Calculated properties

Ba₃PbW₂O₆F₈ (P1) by PBEsol (remark: doubtful) -> hole effective mass (harmonic mean over directions) 4.086 m0